{"compound": "ZrPtAl", "space_group": "P-62m", "system": "r2SCAN structure", "method": "HSE06 + Boltzmann transport with a constant mean free path", "remark": "the same calculation in r2SCAN missed its lab check; so anisotropic that a polycrystal's value can lie far from the mean", "weak-field ordinary Hall coefficient at 295 K with the magnetic field along the a axis [×10⁻¹⁰ m³/C]": 5.99, "normal Hall coefficient at 295 K in a weak magnetic field parallel to c (negative for n-type conduction) [×10⁻¹⁰ m³/C]": 6.29, "295 K ordinary Hall coeff. (low field, avg. over directions, − for electrons, + for holes) [×10⁻¹⁰ m³/C]": 6.09}
{"compound": "Hf₂Zn", "space_group": "I4/mmm, #139", "system": "r2SCAN-relaxed structure", "method": "r²SCAN + Boltzmann transport with a constant mean free path", "remark": "this method missed its lab check", "weak-field ordinary Hall coefficient at 295 K with the magnetic field along the a axis [×10⁻¹⁰ m³/C]": -3.03, "normal Hall coefficient at 295 K in a weak magnetic field parallel to c (negative for n-type conduction) [×10⁻¹⁰ m³/C]": -1.84, "295 K ordinary Hall coeff. (low field, avg. over directions, − for electrons, + for holes) [×10⁻¹⁰ m³/C]": -2.63}
{"compound": "B2 TiRh", "space_group": "Pm-3m, #221", "system": "r2SCAN-relaxed structure", "method": "PBEsol + Boltzmann transport with a constant relaxation time", "remark": "the same calculation in r2SCAN missed its lab check on Hall coefficients for a constant mean free path; the lattice has imaginary phonons at 295 K in one or more functionals", "ordinary Hall coefficient for ω_cτ ≪ 1 at 295 K (R_H < 0 for electrons) [×10⁻¹⁰ m³/C]": -0.875}
{"compound": "rocksalt YSe", "space_group": "Fm-3m, #225", "system": "r2SCAN-relaxed structure", "method": "r²SCAN with spin–orbit coupling + Boltzmann transport with a constant relaxation time", "remark": "the same calculation in r2SCAN missed its lab check on Hall coefficients for a constant mean free path; the lattice has imaginary phonons at 295 K in one or more functionals", "ordinary Hall coefficient for ω_cτ ≪ 1 at 295 K (R_H < 0 for electrons) [×10⁻¹⁰ m³/C]": -2.39}